Computed values

DFT (LDA) predicts that PtIn4 (space group P4/nbm) (remark: doubtful) has a density of states within about 0.2 eV of the Fermi level of 0.377 states/eV per atom.